Gd-doped tetragonal (P42/nmc) HfO2 with Gd on 6.25% of cation sites and compensating vacancies on 1.56% of O sites, 0% biaxial strain relative to the polar phase's (001) plane, lowest-energy orientation for this phase, one Hf30Gd2O63 SQS cell | DFT (PBEsol) (remark: not checked against measurements; the tetragonal cell is distorted, and is tetragonal only on average) | pseudocubic lattice parameter b_pc, with a_pc ≤ b_pc ≤ c_pc: 5.097 angstrom